We ran PET-MAD-S 1.6 (machine-learned potential) on AgY2AsTe2 in No. 119 and found that its G_Hill is 6.57 GPa, its Hill Young's modulus E_H is 18.73 GPa, its single-crystal elastic constant C11 is 58.60 GPa, its single-crystal elastic constant C12 is 33.26 GPa, its single-crystal elastic constant C13 is 39.66 GPa and its single-crystal elastic constant C33 is 43.53 GPa. We ran r²SCAN on CaNiF6 (calcium nickel fluoride) in No. 148 (ε_[1-100] = +4.5%, uniaxial) and found that its lowest optical phonon frequency at Γ (imaginary shown as negative) is 110.5 1/cm, its direction-averaged optical dielectric constant is 2.671 and its static refractive index n(0) averaged over directions is 1.634. We ran HSE06 on V4NbGe4 (vanadium niobium germanide) in No. 87 and found that its theoretical band gap is 0.00 eV. We ran r2SCAN+rVV10+SOC on SnGe3SeTe3 in No. 6 (-1.5% biaxial (001) strain at constant perpendicular cell length) and found that its strain energy is 3.284 meV atom⁻¹ and its average in-plane stress (tensile positive) is -1.284 GPa. When the Ba-Au compound Ba2Au in No. 225 is calculated with r²SCAN, the unit-cell parameter a is 7.930 Å, the volumetric mass density is 6.281 g cm⁻³ and the average nearest-neighbour interatomic distance is 3.434 Å. We ran HISS on LaZnSi (lanthanum zinc silicide) in No. 109 and found that its theoretical band gap is 0.00 eV. When LuCoBN in P4/nmm (on the lattice of YCoBN) is calculated with r²SCAN, the basal-plane ρ_e-ph at room temperature is 16.60 μΩ cm, the phonon-limited electrical resistivity ρ_c at room temperature is 20.73 μΩ cm, the electron-phonon coupling strength λ is 0.124 and the electron mean free path λ (300 K) is 20.91 nm. We ran PET-MAD-S 1.6 (machine-learned potential) on Al2TeSe4 in No. 87 (remark: without LO-TO splitting) and found that its top zone-centre optical mode is 419 1/cm. When the Mg-Au-Sn compound MgAu4Sn in No. 216 is calculated with HSE06, the bulk modulus K is 105 GPa. When Ti2VSi2Ge in No. 65 is calculated with HSE06, the theoretical band gap is 0.00 eV. When Os6AlSi in P4/mmm (on the lattice of Ni6AlSi) is calculated with PBEsol, the theoretical band gap is 0.00 eV. When ScIn2YN4 in C2/m is calculated with MS0, the effective mass of electrons is 0.21 m₀. We ran SCAN0 on HgZn5S4Te2 in No. 146 (strained +4.5% in shear between [11-20] and [0001]) and found that its theoretical direct gap E_g,dir is 2.304 eV. When anti-ThCr2Si2-type Gd2BiO2 (-2% (001) biaxial strain) is calculated with CHGNet 0.3.0 (machine-learned potential), the lowest optical phonon frequency at Γ (imaginary shown as negative) is 41.43 1/cm. We ran PBEsol on Cs4Pt2S2TeSe in Cm (at 4 GPa) (remark: without LO-TO splitting) and found that its top zone-centre optical mode is 334 1/cm. When LaScO2S in No. 99 is calculated with PBEsol, the static relative permittivity is 14.1. When Ga2Al3N3P2 in R3m is calculated with MS-B86bl, the formation energy per atom is -0.50 eV atom⁻¹. We ran GAM on BaSr2NiO4 (barium strontium nickel oxide) in No. 15 and found that its net spin moment is 0.25 μ_B/atom. We ran WC+SOC on the Sr-Mg-Lu compound SrMg2Lu in No. 123 and found that its theoretical band gap is 0.00 eV. When NaAlSe2 (sodium aluminum selenide) in No. 5 (ε_[010] = +1.2%, uniaxial) is calculated with PBEsol, the strain energy is 0.304 meV atom⁻¹ and the longitudinal stress in uniaxial tension (+) or compression (−) is 0.220 GPa. When ordered Ta0.625Nb0.375 in No. 123 is calculated with PET-OMAD-S (machine-learned potential), the bulk modulus K is 164 GPa. When LiSnP (lithium tin phosphide) in No. 156 is calculated with r2SCAN+rVV10, the formation energy per atom is -0.37 eV atom⁻¹. When the Ba-Mg-Ag-Ga compound BaMg2AgGa in No. 107 (keeping the BaMg2InGa lattice) is calculated with PBEsol, the electronic DOS in a window of about ±0.2 eV centered on the Fermi energy is 0.890 states/eV per atom, the free-carrier plasma energy averaged over all directions is 4.021 eV, the ħω_p,ab is 3.876 eV, the ħω_p,c is 4.297 eV, the direction-averaged ρλ is 13.85 10⁻¹⁶ Ω m² and the ρλ perpendicular to the c-axis is 12.66 10⁻¹⁶ Ω m². When In2Al5As4P3 in No. 160 is calculated with PET-OMat-S (machine-learned potential), the bulk modulus K is 66 GPa.